Compound & Symmetry & System & Theory & Remark & Result \\
\hline
HfSn2 & Cmcm & (001) plane strained biaxially by -0.75% & PBEsol & without LO-TO splitting & highest Γ-point phonon frequency 178 cm^-1 \\
AlHCl & I4/mmm & - & DD-r2SCANH & - & calculated electronic band gap 4.14 eV \\
Mg4PdSn & I422 & - & r²SCAN & - & E_f -0.28 eV/atom \\
CsH2I & Pmmn & - & r²SCAN & - & a-axis length 5.501 Å; unit-cell parameter b 5.695 Å; lattice parameter c 8.097 Å; mass density 3.428 g/cc; mean NN distance 1.979 Å \\
Zr2CrFe3 & R-3m & - & PBEsol+SOC & not the ground state; doubtful: the result may owe much to the strain of another method's geometry & maximum site-projected spin moment 1.671 μB \\
zinc hexafluorostannate & Fm-3m & - & PET-MAD-S 1.6 (machine-learned potential) & - & B0 89 GPa \\
La2InGa3Al4 & Amm2 & -0.8% strain applied along the [001] axis & HSE06 & - & calculated electronic band gap 0.00 eV \\
Al2NP & Pmn21 & - & HSE06 & - & calculated electronic band gap 1.10 eV \\
TaSi5Mo2Ru4 & I4/mmm & - & r²SCAN & - & mass density 9.461 g/cc; mean NN distance 2.578 Å; a-axis length 4.215 Å; lattice parameter c 18.13 Å; mean distance between the tantalum site and the 8 closest atoms 2.616 Å \\
InSnCu4 & F-43m & - & optB88-vdW & - & cell volume per atom 15.8 Å³ per atom \\
Y3Zn2CdIn6 & C2/m & +1% uniaxial strain along [010] & r2SCAN+D3(BJ)-ATM & - & cell volume per atom 22.7 Å³ per atom \\
Nb4Mo3Pt & Pmmm & (001) plane strained biaxially by +3% & r2SCAN+SOC & - & cell volume per atom 17.2 Å³ per atom \\
InSbF6 & C2/m & - & r²SCAN & - & cell volume per atom 17.9 Å³ per atom \\
AlB2-type vanadium diboride & - & - & PBEsol+DMFT & - & maximum PM-phase persistent d-shell moment 0.149 μB; largest instantaneous d-electron local moment 1.762 μB; mass enhancement m*/m 1.184 \\
Ge3S5Se & Cm & +3% biaxial strain in the (001) plane & r2SCAN+rVV10 & - & lowest Γ-point phonon frequency excluding acoustic modes (imaginary reported as negative) 76.69 cm^-1 \\
Al3SbTe2 & Immm & - & OFR2 & doubtful: it includes the strain energy of another functional's geometry & E_f -0.20 eV/atom \\
InSc & P4/mmm & - & PBEsol+SOC & doubtful & Fermi velocity averaged over the Fermi surface 2.860 10⁵ m/s \\
Mo2AuC & R-3m & - & HSE06 & - & mean density of states in a window of roughly ±0.2 eV centred on EF 0.481 states/eV per atom; Fermi velocity averaged over the Fermi surface 4.918 10⁵ m/s \\
MgGeP2O8 & C2/m & - & SevenNet-0+D3(BJ) (machine-learned potential) & - & B0 95 GPa \\
W3Fe5 & P4/mmm & at 3 GPa & r²SCAN & - & a-axis length 2.980 Å; lattice parameter c 11.65 Å; mass density 13.33 g/cc; mean NN distance 2.537 Å; shortest center-to-vertex distance in the W coordination polyhedron 2.579 Å; d_max from W to its first coordination shell 3.033 Å \\
NbAu4 & I4/m & -2.4% [001] uniaxial strain, lateral dimensions fixed & PBEsol & - & mean density of states in a window of roughly ±0.2 eV centred on EF 0.948 states/eV per atom; energy relative to the unstrained structure 6.834 meV atom⁻¹; longitudinal stress in uniaxial tension (+) or compression (−) -5.519 GPa \\
Ti2HgI2Br2 & C2/m & - & rVV10 & doubtful: it includes the strain energy of another functional's geometry & E_f -0.97 eV/atom \\
B1 lead selenide & - & -3.6% strain applied along the [111] axis & rSCAN & - & energy relative to the unstrained structure 5.783 meV atom⁻¹; longitudinal stress in uniaxial tension (+) or compression (−) -1.676 GPa \\
Mg6GeO8 & Fm-3m & - & BLYP+D3 & - & harmonic mean of the directional hole effective masses 1.143 m₀ \\